Compound  Space group  Theory  Remark  Energy relative to the composition-weighted average of BaFCl and SrFCl in their P4/nmm forms [meV/atom]
BaSr3F4Cl4  I4mm  PBE+SOC  doubtful: it includes the strain energy of another functional's geometry  10.02
BaSrF2Cl2  Imma  PBE+D3(BJ)  doubtful: it includes the strain energy of another functional's geometry  12.36